orthorhombic Nb6Mo5Ga in Immm, orthorhombic by r²SCAN -> σ_abs/V for a small spherical nanoparticle in water at λ = 400–700 nm 10 μm²/μm³, σ_abs/V for a small spherical nanoparticle in water at λ = 700–1350 nm 3.1 μm²/μm³